Tl3TaS4 (space group I-43m) by r2SCAN+rVV10 and r2SCAN -> max. longitudinal piezo coefficient e 0.57 C/m², absolute value of the hydrostatic piezoelectric charge coefficient 0.0 pC/N, highest electromechanical coupling constant K² (thickness mode) 6.6 %
BiZnO3 (space group R3) by r²SCAN -> max. longitudinal piezo coefficient e 1.22 C/m², longitudinal piezoelectric d constant maximised over direction 18.1 pC/N, largest piezoelectric shear constant d 33.5 pC/N, absolute value of the hydrostatic piezoelectric charge coefficient 8.8 pC/N, highest longitudinal piezoelectric coefficient g 67.5 mV m/N, highest electromechanical coupling constant K² (thickness mode) 3.8 %